monoclinic HfO2 (space group P2_1/c), Al_Hf-Ta_Hf associate, charge -1, spin 1/2, about C1 symmetry, nucleus: Ta with 7 O at 2.02 to 2.23 Å, part of the defect and with the most spin by hybrid DFT (HSE06) (remark: transition-metal guests' couplings missed their lab check; much of the isotropic part may be the PAW potential's error; the PAW potential made test molecules' isotropic parts too large; the orbital term is left out, and may be large; the isotropic part lacks core polarization; in a test radical the isotropic part was over 25% off the all-electron value) → isotropic hyperfine coupling constant of ¹⁸¹Ta -444 MHz